DFT results

DFT-HSE06 gives monoclinic K3MgCuBiO6 (C2) a formation energy from the elements of -1.36 eV/atom.
BLYP+D3(BJ)+SOC predicts that rhombohedral ordered Sb0.5As0.5Bi3 (R3m) (remark: without LO-TO splitting) has a highest Γ-point phonon frequency of 148 cm⁻¹.
DFT-r2SCAN predicts that trigonal ZrGe2O6 (P-31m) has a min. optical phonon freq. at Γ (imag. as negative) of 181.8 cm⁻¹, a mean phonon thermal conductivity κ_ph at a temperature of 300 K of 18.11 W/(m·K), a lattice thermal conductivity κ_⊥ (normal to c) at 300 K of 18.84 W/(m·K), a lattice thermal conductivity parallel to c (300 K) of 16.67 W/(m·K) and an orientation-averaged phonon thermal conductivity at 300 K for isotopically pure material of 18.58 W/(m·K).
DFT-PBEsol predicts that orthorhombic Y4Se3O4 (Amm2) has a formation energy from the elements of -2.91 eV/atom.
DFT-PBEsol gives orthorhombic W3Ta (Ama2) (remark: without LO-TO splitting) a highest Γ-point phonon frequency of 250 cm⁻¹.
DFT-PBEsol predicts that Ti2Pt2GeSn (R3m) has a calculated minimum direct energy gap of 1.135 eV.
DFT-r2SCAN gives monoclinic Ta4Mo (C2/m) a cell volume per atom of 17.5 Å3/atom.
DFT-r2SCAN gives tetragonal Pd3Au (I4/mmm) (2 GPa) a relative change in volume ΔV/V_0 of -1.098 %.
DFT-PBEsol predicts that tetragonal Re3Si4 (I4/mmm) (4 GPa) has a near-Fermi-level density of states (DOS, window half-width ≈ 0.2 eV) of 0.386 states/eV per atom.
N12 gives hexagonal ScInS2 (P63/mmc) (-3% isotropic strain within the (0001) plane) an elastic strain energy of 14.63 meV atom⁻¹ and an avg. in-plane stress (+ = tension) of -3.673 GPa.
DFT-r2SCAN predicts that Ba2Sr2Ti2Se7S (P1) has a formation energy from the elements of -1.96 eV/atom.
DFT-r2SCAN gives tetragonal SrAl2Te4 (I422) (-1.5% isotropic strain within the (001) plane) a relative change in the (001) interplanar spacing of 0.625 %.
DFT (LDA) gives rhombohedral NiRhF6 (R-3) (-1.2% isotropic strain within the (0001) plane) a magnetic moment of 0.32 μB/atom.
DFT-r2SCAN gives cubic ScRh3C (Pm-3m) (remark: without LO-TO splitting) a highest Γ-point phonon frequency of 402 cm⁻¹.
r2SCAN+D3(BJ)-ATM predicts that scheelite-type lutetium vanadate has a formation energy from the elements of -3.25 eV/atom.
DFT (LDA) predicts that tetragonal BeAg2GeS4 (I-42m) has a formation energy from the elements of -0.47 eV/atom.